Calculations on a surface Hf atom (bonded to 4 F and 4 O; 2.2 Å below the adsorbate-free surface's top heavy atom; one of 2 alike) beside reacted HfI4 (split into HfI3 (on F) and I (on Hf)) on fluorinated monoclinic HfO2(-111), with 18.3 F per nm² (coverage 0.76 per nm²) with r²SCAN ΔSCF on r²SCAN+rVV10 geometries (remark: its lab check passed, but had no case like this; the surface is metastable, as it has a lower form; other products may be lower; less sure, as electrons probably drifted into a level that the hole pulls down; less sure for a transition metal in a compound) yield a XPS chemical shift of Hf 4f7/2 from the substrate component of 0.80 eV and a final-state relaxation term in BE(Hf 4f7/2) − BE(substrate Hf 4f7/2) of 0.15 eV.